Computed values

We ran DFT-r2SCAN on the (1 0 0) face of La8PdTa6MoO32 [P1] and found that its surface formation energy is 1.10 J m⁻².
We ran r2SCAN+rVV10 on Li3TeF [Pm-3m] and found that its crystal density is 3.81 g/cc, its energy relative to competing phases is 69 meV per atom and its E_coh per atom is 3.57 eV/atom.
We ran DFT-r2SCAN on Ag7ZnMnGa7O8S8 [P1] and found that its shear modulus is 20 GPa and its elastic modulus is 55 GPa.
We ran DFT-r2SCAN on CsBa2ReO6 [P2_1/c] and found that its K_0 is 67 GPa.